DFT (PBEsol) predicts that trigonal Ga₂Au₂YSr (P-3m1) has a volume per atom of 22.2 Å3/atom.
r2SCAN meta-GGA gives orthorhombic Cu₂NiIr (Pmm2) a DOS within ~0.2 eV of E_F of 1.135 states/eV per atom, an average electron speed at the Fermi level of 2.509 10⁵ m/s, a ħω_p (directional average) of 5.002 eV and a mean ρ_0 × λ over crystal directions of 7.702 10⁻¹⁶ Ω m².
PET-OMat-S (machine-learned potential) predicts that hexagonal Al₆Ga₂Ru (P-62m) (remark: without LO-TO splitting) has a highest optical phonon frequency at Γ of 315 cm^-1.
MACE-MPA-0 (machine-learned potential) gives hexagonal PdCsH₃ (P6₃/mmc) a Hill-averaged shear modulus G_H of 10.45 GPa, a VRH-averaged elastic modulus E of 27.92 GPa, a C11 of 37.89 GPa, a C12 of 18.48 GPa, a C13 of 7.03 GPa and a C33 of 141.4 GPa.
AM05 gives orthorhombic W₂TiC₂ (Immm) a DOS within ~0.2 eV of E_F of 0.419 states/eV per atom.
HISS gives tetragonal ordered GaP₀.₇₅Sb₀.₂₅ (I-42m) a theoretical min. direct gap of 1.921 eV.
r2SCAN meta-GGA gives cubic CoMn₂Ge (F-43m) (-1.5% uniaxial deformation along [001]) a mass density of 7.616 g/cm^3, an average nearest-neighbor distance of 2.576 Å, a smallest first-neighbour distance of manganese of 2.576 Å, a longest Mn bond length in the first coordination shell of 2.576 Å and a mean strain normal to the load axis of 0.719 %.
r2SCAN+rVV10 predicts that orthorhombic PbSrSb₂O₄Cl₂ (Amm2) has a volume per atom of 18.5 Å3/atom.